Computed values

According to r2SCAN meta-GGA, Zn2Cd2SeTe3 in R3m has a minimum optical phonon frequency ω_min at the Γ point (imaginary modes negative) of 24.68 cm⁻¹.

According to PET-MAD-S 1.6 (machine-learned potential), MgZn4Se4Te in Imm2 has a minimum optical phonon frequency ω_min at the Γ point (imaginary modes negative) of 45.86 cm⁻¹.

According to PET-OMat-S (machine-learned potential), AlZnCuAu in P4mm has a minimum optical phonon frequency ω_min at the Γ point (imaginary modes negative) of 77.97 cm⁻¹.

At the optB88-vdW level, LaIBr2 in Cmc21 (+2% uniaxial strain along [100]) shows a minimum optical phonon frequency ω_min at the Γ point (imaginary modes negative) of 48.54 cm⁻¹.

According to HSE12s, AuRh2Zr in P4/mmm (on the lattice of ZrRh2Cu) has a minimum optical phonon frequency ω_min at the Γ point (imaginary modes negative) of 139.4 cm⁻¹.

According to MACE-MPA-0 (machine-learned potential), LaRuP in P4/nmm (remark: doubtful: it relaxed to a cell whose proportions differ from the given one's by over 8%) has a minimum optical phonon frequency ω_min at the Γ point (imaginary modes negative) of 65.46 cm⁻¹.

At the r2SCAN meta-GGA level, Ga5In3N8 in P3m1 shows a minimum optical phonon frequency ω_min at the Γ point (imaginary modes negative) of 43.18 cm⁻¹, a direction-averaged lattice contribution to the thermal conductivity at 300 K of 57.84 W/(m K), a κ_lat ⊥ c at 300 K of 71.70 W/(m K), a κL along the c axis at 300 K of 30.12 W/(m K) and an isotopically pure lattice thermal conductivity κ_pure at 300 K, averaged over x, y and z of 61.83 W/(m K).

According to r2SCAN meta-GGA, InCr2B2 in Cmmm (+3% uniaxial strain along [010]) has a minimum optical phonon frequency ω_min at the Γ point (imaginary modes negative) of 103.0 cm⁻¹.